Calculated properties

HfO2 [Pca21], C on O's site next to a vacancy of O, charge +3, at a 3-fold site of O and a 4-fold site of O, C1 symmetry, local vibrational mode: the only one, mainly a stretch of O-C by HSE06 at r²SCAN's lattice (remark: its lab check passed, but had no case like this) => harmonic vibrational frequency 1093 1/cm